DFT results

ScZrPd2 in Cmcm by r2SCAN meta-GGA → plasma energy 3.81 eV, vF,rms 3.82 ×10⁵ m/s, figure of merit ρ0λ 13.8 ×10⁻¹⁶ Ω m², smallest intraband plasma frequency 2.93 eV, maximum plasma frequency 4.53 eV, ρλ along the most favorable axis 10.4 ×10⁻¹⁶ Ω m²
MgMnP in Pnma by r2SCAN meta-GGA → plasma energy 2.31 eV, vF,rms 3.10 ×10⁵ m/s, figure of merit ρ0λ 30.7 ×10⁻¹⁶ Ω m², smallest intraband plasma frequency 1.77 eV, maximum plasma frequency 2.77 eV, ρλ along the most favorable axis 23.9 ×10⁻¹⁶ Ω m²
Ca8Mg2Al in Imm2 by r2SCAN meta-GGA → plasma energy 2.34 eV, vF,rms 2.90 ×10⁵ m/s, figure of merit ρ0λ 28.2 ×10⁻¹⁶ Ω m², smallest intraband plasma frequency 2.12 eV, maximum plasma frequency 2.61 eV, ρλ along the most favorable axis 23.4 ×10⁻¹⁶ Ω m²
Ga16Ni3Sc4 in P4/mmm, No. 123 by r2SCAN meta-GGA → plasma energy 3.48 eV, vF,rms 5.05 ×10⁵ m/s, figure of merit ρ0λ 22.6 ×10⁻¹⁶ Ω m², smallest intraband plasma frequency 2.47 eV, maximum plasma frequency 3.89 eV, ρλ along the most favorable axis 18.5 ×10⁻¹⁶ Ω m²
TiZr3Hf2N6 in C2/m, No. 12 by r2SCAN meta-GGA → plasma energy 6.93 eV, vF,rms 7.85 ×10⁵ m/s, figure of merit ρ0λ 8.40 ×10⁻¹⁶ Ω m², smallest intraband plasma frequency 6.84 eV, maximum plasma frequency 7.09 eV, ρλ along the most favorable axis 7.94 ×10⁻¹⁶ Ω m²
Hf2YN3 in P-3m1, No. 164 by r2SCAN meta-GGA → plasma energy 6.73 eV, vF,rms 9.31 ×10⁵ m/s, figure of merit ρ0λ 10.5 ×10⁻¹⁶ Ω m², smallest intraband plasma frequency 6.70 eV, maximum plasma frequency 6.79 eV, ρλ along the most favorable axis 10.4 ×10⁻¹⁶ Ω m²
Ru4Mn2Y3 in P-1, No. 2 by r2SCAN meta-GGA → plasma energy 2.60 eV, vF,rms 2.67 ×10⁵ m/s, figure of merit ρ0λ 21.3 ×10⁻¹⁶ Ω m², smallest intraband plasma frequency 2.00 eV, maximum plasma frequency 3.20 eV, ρλ along the most favorable axis 14.7 ×10⁻¹⁶ Ω m²
Ta6Mn7 in R-3m by r2SCAN meta-GGA → plasma energy 1.57 eV, vF,rms 1.34 ×10⁵ m/s, figure of merit ρ0λ 29.1 ×10⁻¹⁶ Ω m², smallest intraband plasma frequency 1.55 eV, maximum plasma frequency 1.61 eV, ρλ along the most favorable axis 27.7 ×10⁻¹⁶ Ω m²
InAuRuLa2 in P21/m, No. 11 by r2SCAN meta-GGA → plasma energy 2.64 eV, vF,rms 3.59 ×10⁵ m/s, figure of merit ρ0λ 27.3 ×10⁻¹⁶ Ω m², smallest intraband plasma frequency 2.47 eV, maximum plasma frequency 2.78 eV, ρλ along the most favorable axis 25.9 ×10⁻¹⁶ Ω m²
Ni3Ir2Ga3 in Cmmm by r2SCAN meta-GGA → plasma energy 3.72 eV, vF,rms 3.75 ×10⁵ m/s, figure of merit ρ0λ 14.6 ×10⁻¹⁶ Ω m², smallest intraband plasma frequency 3.29 eV, maximum plasma frequency 3.94 eV, ρλ along the most favorable axis 12.4 ×10⁻¹⁶ Ω m²
Ta14NbW in Cmmm by r2SCAN meta-GGA → plasma energy 6.76 eV, vF,rms 5.31 ×10⁵ m/s, figure of merit ρ0λ 6.06 ×10⁻¹⁶ Ω m², smallest intraband plasma frequency 5.73 eV, maximum plasma frequency 8.02 eV, ρλ along the most favorable axis 4.33 ×10⁻¹⁶ Ω m²
NiPtGe2 in Pmn21 by r2SCAN meta-GGA → plasma energy 4.47 eV, vF,rms 6.32 ×10⁵ m/s, figure of merit ρ0λ 16.4 ×10⁻¹⁶ Ω m², smallest intraband plasma frequency 4.22 eV, maximum plasma frequency 4.67 eV, ρλ along the most favorable axis 14.7 ×10⁻¹⁶ Ω m²
Sn2Pt3 in Cmcm, No. 63 by r2SCAN meta-GGA → plasma energy 5.17 eV, vF,rms 7.39 ×10⁵ m/s, figure of merit ρ0λ 14.5 ×10⁻¹⁶ Ω m², smallest intraband plasma frequency 4.32 eV, maximum plasma frequency 6.30 eV, ρλ along the most favorable axis 10.7 ×10⁻¹⁶ Ω m²
Mg6In2Ga in C2/m by r2SCAN meta-GGA → plasma energy 6.48 eV, vF,rms 9.39 ×10⁵ m/s, figure of merit ρ0λ 11.7 ×10⁻¹⁶ Ω m², smallest intraband plasma frequency 5.72 eV, maximum plasma frequency 6.88 eV, ρλ along the most favorable axis 10.6 ×10⁻¹⁶ Ω m²
Zn4AuPt in C2/m, No. 12 by r2SCAN meta-GGA → plasma energy 7.50 eV, vF,rms 11.1 ×10⁵ m/s, figure of merit ρ0λ 10.4 ×10⁻¹⁶ Ω m², smallest intraband plasma frequency 6.19 eV, maximum plasma frequency 8.12 eV, ρλ along the most favorable axis 9.09 ×10⁻¹⁶ Ω m²
InPd3Sr2As4 in P-4m2, No. 115 by r2SCAN meta-GGA → plasma energy 3.04 eV, vF,rms 4.06 ×10⁵ m/s, figure of merit ρ0λ 24.1 ×10⁻¹⁶ Ω m², smallest intraband plasma frequency 2.23 eV, maximum plasma frequency 3.37 eV, ρλ along the most favorable axis 20.7 ×10⁻¹⁶ Ω m²